Calculated properties

formula & symmetry & system & theory & remark & result \\
\hline
tantalum carbide & Fm$\bar{3}$m, No. 225 & iron diffusing by the vacancy mechanism, on Ta's site, paired with a vacancy of Ta & optB86b-vdW on r2SCAN geometries & not checked against measurements; activation energies built on it missed their lab check & 3D migration barrier 4.30 eV; maximum saddle-point energy of the dopant-moving jumps, with the lowest dopant–vacancy pair as zero 1.61 eV \\
trimolybdenum silicide & Pm$\bar{3}$n, No. 223 & Os in solid solution, rich limits set by the pure elements or spontaneous vacancies, ignoring other compounds & r2SCAN & this method missed its lab check; this route is in doubt & equilibrium activation energy for diffusion by the Mo vacancy mechanism, relative to its most stable site (Mo-rich limit) 5.16 eV; activation energy for Mo-vacancy-mediated diffusion at equilibrium under Si-rich conditions, referenced to the most stable site 4.38 eV \\
monoclinic hafnia & P2$_{1}$/c, No. 14 & pair made of a lanthanum substitutional on hafnium and a niobium substitutional on hafnium, charge +1, spin 1/2, about C1 symmetry, nucleus: Hf with 7 O at 2.02 to 2.50 Å, 2.5 Å from the atom with the most spin & PBEsol on HSE06 geometries & the isotropic part lacks core polarization & isotropic component of the ¹⁷⁷Hf hyperfine tensor -14.0 MHz; dipolar ¹⁷⁷Hf hyperfine coupling constant T (A∥ = a$_{iso}$ + 2T) -0.65 MHz \\
the gas-phase protolysis PtF6 + (CH3)2NNH2 → Pt(CH3N(CH3)NH)F5 + HF & - & - & ωB97X-D3(BJ) & - & length of the newly formed Pt–N bond in the first product 1.93 angstrom; MBO(Pt–N) for the new bond in the first product 0.92; Hirshfeld atomic charge of platinum in product 1 0.72 e; distance between the newly bonded H and F atoms in the second product 0.93 angstrom; H–F Mayer bond order in the second product (new bond) 0.97 \\
low-cristobalite SiO$_{2}$(101) (single-silanol coverage: 4.9 nm⁻²) & - & band of the O-H stretch of hydrogen-bonded OH bonded to Ta (one mode per cell) at the reacting site before the step Ta-O-H* + HfCl4 → Ta-O-HfCl3* + HCl (earlier: TaCl5 binds at O-H and loses Cl as HCl, then H2O replaces the grafted group's Cl with OH, releasing HCl (four times)), 1.6 nm² cell & PBEsol & not checked against measurements & surface-normal component of the infrared intensity per cell 210 km/mol \\
diamond-cubic germanium & Fd$\bar{3}$m, No. 227 & pair made of substitutional gallium and a lithium interstitial, in its lowest form at each charge & DD-r2SCAN & - & defect relaxation volume for q = 0 7.5 Å³; strain derivative of the formation energy in charge state 0 under tensile biaxial strain in the (001) plane -45 meV/%; dE_f/dε for uniaxial stress ∥ [110] (ε > 0 in tension, q = 0, min. over orientations) -24 meV/%; highest slope of formation energy vs. tensile strain among defect orientations, uniaxial stress along [110], charge 0 -20 meV/% \\
Hf(NEtMe)4 adsorbed on Si(111), with one Cl on each top Si atom & - & coverage 0.65 per nm², intact & r2SCAN+rVV10 & the gap nearly closes, so it's sensitive to the cell and method & shortest nonbonded H···Cl distance between adsorbate H and surface Cl 2.80 angstrom; largest adsorption-induced change in Hf-N bond length -0.016 angstrom \\
H$_{2}$ on Al/Rh-terminated RhAl(110) with 8.9 preadsorbed CH$_{3}$ per nm² & - & 1.01 nm² cell & RPBE//rev-vdW-DF2 & the same calculation in rev-vdW-DF2 missed its lab check on clean surfaces & ΔE$_{ads}$ (negative for stable adsorption) 0.02 eV \\
Al(CH3CH(CH2)CH3)3 adsorbed on Al-terminated RuAl(100) precovered with 2.5 (Cp) per nm² & - & 1.61 nm² cell & optB88-vdW//rev-vdW-DF2 & the same calculation in rev-vdW-DF2 missed its lab check on clean surfaces; it binds differently on the clean surface & change in E$_{ads}$ with respect to the pristine surface (positive = less strongly bound) 0.55 eV \\
In-As hydrolysis step in acidic wet etching of InAs (modeled by the In(OH)$_{2}$(H$_{2}$O)-AsH$_{2}$ cluster) with aqueous H$_{3}$O⁺ & - & 6 further explicit waters, etchant at 1 mol/L, hydrolysis & PBE0-D3(BJ)/SMD//B3LYP-D4 & this method missed its lab check; the vibrations don't confirm a saddle; includes the metal's uptake of water; the metal may hold too few waters & ΔG‡(TS2) with respect to the separated reactants for In–As bond scission at 25 °C 26.3 kJ/mol \\
titanium nitride & Fm$\bar{3}$m, No. 225 & yttrium substitutional on titanium & r2SCAN & - & Bader charge on Y 1.81 e; local magnetic moment on Y 0 μB; d$_{min}$(Y-N) 2.24 angstrom \\
diamond (Fd-3m) with Bi on 3.12% of the C sites (5.5×10²¹ cm⁻³) & - & periodic array of neutral dopants, at the undoped r2SCAN lattice, no spin-orbit coupling & HSE06 on r2SCAN geometries & not checked against measurements; dopant states pin the Fermi level, so the carrier count is an estimate & change in VBM energy due to doping, with the host atom cores as reference 0.578 eV; unfolded weight at the valence band edge E$_{v}$ 63 %; Bi share of the VB edge 16 %; dopant-induced CB edge shift (host-core reference) -0.312 eV; unfolded weight at the conduction band edge E$_{c}$ 85 %; bismuth character of the conduction band edge 15 % \\
pristine Pt(111) & - & ordered monolayer of the sulfonic acid C18H38O3S (R-SO3H → RSO3* + ½ H2, R = octadecyl) & BEEF-vdW on rev-vdW-DF2 geometries & this kind of calculation missed its lab check; at one density or more, includes a rearrangement of the surface & surface density that minimises the energy per adsorbed molecule (3.75, 4.28 and 5 compared) 3.75 molecules/nm² \\
indium gallium oxide (amorphous, 1 In per 5 Ga) & - & O atom (bonded to 3 Ga; 3.62 Å from the defect) at interstitial H (charge -1; as a hydroxyl; nearest metals Ga at 2.4 Å, Ga at 2.7 Å, In at 2.7 Å, Ga at 2.8 Å and In at 3.2 Å) & r2SCAN & not checked against measurements; a learned potential made the glass; it may ionize in a larger cell; metals trap two of the electrons, and in HSE06 such forms are almost never as stable as charge +1; without the cell's charged background, about 0.2 eV higher per unit of positive charge; with the core hole its sign may differ & O 1s binding energy shift in the initial-state approximation, relative to the O mean in the pristine film -0.03 eV; ΔE$_{B}$(O 1s, initial state) with respect to the same site in the defect-free cell 0.10 eV \\
MgZnSe2 & P-4m2 & Si on Se's site, an ordered alloy & r2SCAN+rVV10 & the spin is unsure; a lower state may be missing & unpaired electron number in the q = +4 state 0.0 \\
Cu$_{2}$Al$_{3}$ intermetallic & P$\bar{3}$m1, No. 164 & unsupported (0001) film with a thickness of 2.99 nm, made, 30 atomic layers, both faces Al-terminated and cut 0.95 Å above the next Cu layer, 300 K, current along [1-100] & r2SCAN & not checked against measurements; magnetic here, unlike the bulk, perhaps spuriously; another spin state competes & ballistic conductance divided by width (G$_{b}$/W) 21.2 G₀/nm; conductance per unit cross-section in the ballistic limit 0.549 ×10¹⁵ S/m²; bulk-normalized ballistic conductance per area 0.984; relative conductivity σ/σ$_{bulk}$ (constant-τ approximation, same τ for both) 0.810; majority-spin fraction of the ballistic conductance 52 % \\
pristine Cu(111) & - & O atom (in C11H10Co2O5; bonded to C; O-C 1.14 Å) of the adsorbed product of the step CCTBA → CO* + C11H10Co2O5* (CCTBA dissociates at its Co-C bond), coverage 1.14 per nm² & r2SCAN ΔSCF on r2SCAN+rVV10 geometries & not checked against measurements; the product may have lower forms; a charge-transfer final state, so the main line may lie higher & ΔE$_{B}$(O 1s) + Φ(adsorbate-free surface), relative to gaseous Co2(CO)6(HC≡CtBu), O bonded to C -1.57 eV; final-state (screening) part of the O 1s shift (relative to O bonded to C in gaseous CCTBA, after adding the adsorbate-free surface's work function) -1.95 eV \\
amorphous In-Ga oxide (In:Ga = 1:2) & - & O atom (bonded to 1 In and 2 Ga; 3.22 Å from the defect) at interstitial H (charge -1; as a hydroxyl; nearest metals Ga at 2.4 Å, Ga at 2.5 Å, Ga at 2.7 Å, Ga at 2.8 Å and In at 3.2 Å) & r2SCAN & not checked against measurements; a learned potential made the glass; it may ionize in a larger cell; metals trap two of the electrons, and in HSE06 such forms are almost never as stable as charge +1; without the cell's charged background, about 0.2 eV higher per unit of positive charge; with the core hole its sign may differ & O 1s binding energy shift in the initial-state approximation, relative to the O mean in the pristine film -0.20 eV; ΔE$_{B}$(O 1s, initial state) with respect to the same site in the defect-free cell 0.02 eV \\
bare bixbyite In2O3(111) & - & recoil ejection of O from the surface, kick 50° from the outward normal at a random open azimuth to the O atom, which has 3 O-In bonds to the surface and is outermost, 1.78 nm² cell at 0 K, one trajectory after a recoil of 7.885 eV & r2SCAN molecular dynamics & - & net upward shift of the oxygen atom 8.68 fs into the trajectory 0.52 angstrom; net upward shift of the oxygen atom 19.33 fs into the trajectory 1.05 angstrom; net upward shift of the oxygen atom 32.54 fs into the trajectory 1.54 angstrom; net upward shift of the oxygen atom 52.5 fs into the trajectory 2.04 angstrom \\
unsupported 8-cation-layer Hf$_{0.5}$Zr$_{0.5}$O$_{2}$ (100) slab cleaved from the tetragonal P42/nmc phase & - & indexed on a 3.6 × 3.6 × 5.2 Å cell, Hf and Zr in alternate planes, with 1 × (O replaced by NH) on each face per 37 Å² cell & HSE06 on r2SCAN+rVV10 geometries & not checked against measurements; it may have no barrier to the lower form; only metastable & surface energy σ (mean of both faces, relative to the crystal and free NH3 and H2O at 0 K) 1.87 J/m^2; energy with respect to the bulk monoclinic (P21/c) phase and isolated NH$_{3}$ and H$_{2}$O molecules at 0 K 664.3 meV per cation \\
gallium zinc oxide (amorphous, 5 Ga per 1 Zn) & - & Ga atom (bonded to 5 O; 3.54 Å from the defect) at interstitial H (charge +1; as a hydroxyl; nearest metals Ga at 2.4 Å, Ga at 2.4 Å, Ga at 2.8 Å, Zn at 2.9 Å and Ga at 3.0 Å) & HSE06 on r2SCAN geometries & such values missed their lab check; a learned potential made the glass & C_Q (e²qQ/h) of ⁷¹Ga -16.6 MHz \\
pristine Al(111) & - & ordered monolayer of the phosphonic acid C18H39O3P (R-PO(OH)2 → RPO3* + H2, R = octadecyl), 4.84 molecules per nm², 1 per cell & optB88-vdW on rev-vdW-DF2 geometries & this kind of calculation missed its lab check; such changes were mostly too negative; noisy by about 0.05 eV; a thicker slab binds a little more weakly; the molecules pull a cation off the surface, and may etch it & WF shift vs. uncoated substrate -1.75 eV \\
RuSi & Pm-3m & in biaxial tension in (111), equal strains in the plane, free along its normal & PBEsol & - & average biaxial true stress at 0.8% equibiaxial strain 2.59 GPa; average biaxial true stress at 2% equibiaxial strain 6.66 GPa; average biaxial true stress at 4% equibiaxial strain 13.4 GPa \\
F_O defect in a-In-Ga-O (In/Ga = 2/1) & - & at an O site originally bonded to Ga at 1.92 Å, Ga at 1.93 Å, In at 2.12 Å, In at 2.17 Å & HISS & a learned potential made the glass; not checked against measurements; one site in one model & Fermi level, counted upwards from the conduction band minimum, at which the ion takes two electrons and parts into a neutral O vacancy and a distant ion (charge +1) 0.42 eV \\